PBE+D3(BJ) predicts that the (010) surface of InAlP2 [Cm] (10.0 Å film) (remark: doubtful: it includes the strain energy of another functional's geometry) has a γ_surf of 0.89 J/m2.
GGA-PBEsol predicts that the α-WO₃(100) surface [P4/ncc, No. 130] (5.3 Å thick film) has a theoretical smallest direct gap of 2.582 eV. Experimentally, bulk WO3 (P21/c) has a smallest direct gap of 3.5 eV (direct optical gap, photoelectrochemical).
GGA-PBEsol predicts that a neutral N vacancy (site 3 of 8) in Ge3Si3N8 [Pm] (28-atom cell) has an average outward movement of the atoms coordinating the defect site of -0.081 Å and a maximum atomic displacement in the host lattice of 0.153 Å.
MACE-MPA-0+D3(BJ) (machine-learned potential) predicts that half-Heusler YNiBi [F-43m] has an enthalpy of formation of -0.72 eV atom⁻¹.